Simulation summary

With DFT (PBE), we obtain for Ba2OBr2 [Cmmm] a volume of 32 Å³ per atom.
With HSE06@PBE, we obtain for a two-dimensional crystal of ordered GaSe0.75S0.25 a theoretical band gap of 2.9 eV.